DFT results

When N-site P (P_{N}) in antiperovskite Sr₃NBi (1/7 substitution) is calculated with PET-OMat-S (machine-learned potential), the ΔE_sub is 0.0 eV.

When Se-site P (P_{Se}) (site 3 of 3) in Zn₅Mg₃S₅Se₃ (Pm) (1/6 substitution) is calculated with MACE-MPA-0 (machine-learned potential), the ΔE_sub is 1.5 eV.

When Al-site Si (Si_{Al}) in Al₂Cu₂PtIrTi₂ (P4̄m2) (1/8 substitution) is calculated with r2SCAN, the ΔE_sub is 0.6 eV.

We ran r2SCAN+rVV10 on Co substituting for Si (site 3 of 3) in Si4GeSn3 (Pmm2) (1 in 16) and found that its ΔE_sub is 1.0 eV.

When Sb substituting for Si (site 3 of 5) in VCoNi3Si7 (Amm2) (1 in 14) is calculated with PET-OMat-S (machine-learned potential), the ΔE_sub is 1.5 eV.

When C substituting for N (next to 6 Nb) in Nb3MoN4 (P-6m2) (1 in 16) is calculated with r2SCAN, the ΔE_sub is 1.1 eV.

We ran HSE06 on Ti-site Zr (Zr_{Ti}) (site 1 of 2) in VTi₂HfN₄ (P4mm) (1/8 substitution) (remark: doubtful: it includes the strain energy of another functional's geometry) and found that its ΔE_sub is 0.3 eV.

We ran OFR2 on Sc-site Hf (Hf_{Sc}) (10-fold site) in FeSc₃Si₃ (C2/m) (1/18 substitution) (remark: doubtful: it includes the strain energy of another functional's geometry) and found that its ΔE_sub is -0.1 eV.